| Crystal | Case | Theory | Remark | Result |
|---|---|---|---|---|
| conversion of the ring species cyclo[CCHCH(O)CHCH]* to cyclo[CCCHCH(O)CH]* with release of H* onto Rh(100) | - | r²SCAN+rVV10//rev-vdW-DF2 | not checked against measurements | reaction energy with each species adsorbed separately 0.07 eV |
| Cl-terminated m-HfO<sub>2</sub>(-111) (9.2 Cl nm⁻²) | ligand transfer Cl* + CF3COOH → CF3COO* + HCl, which hands CF3COO to a top Hf atom (originally bonded to 4 O and 3 Cl), surface area of 1.31 nm² per cell | ωB97M-V//r²SCAN+rVV10 | not checked against measurements; a far lower form of the product probably exists; includes the strain of a crowded layer; the product has a lower form | energy of reaction between the separated reactants and the separated products 0.05 eV; product desorption energy 0.30 eV |
| dissociation of adsorbed CH<sub>3</sub>CH into adsorbed CH<sub>3</sub>C and H on Ni/Si-terminated NiSi(010) (b < a < c setting) | - | optB88-vdW//rev-vdW-DF2 | not checked against measurements | reaction energy with each species adsorbed separately 0.24 eV |
| LaAlO<sub>3</sub> (amorphous) | reaction La-O + CH3OH → La-OCH3 + H-O of one molecule with one La-O bond, one typical site with d(La–O) = 2.64 Å, CN(attacked La) = 7 O, CN(leaving O) = 2 Al + 1 La, angles at O = 92° and 113° to this bond | PBE0-D3(BJ) on r²SCAN+rVV10 geometries | the same calculation in r2SCAN+rVV10 missed its lab check on reaction energies; a learned potential made the glass; other bonds change too; the search is unsure in glasses with a metal; the attacked bond doesn't fully break | reaction energy relative to the gas-phase molecule and the pristine glass (negative = exothermic) 2.11 eV |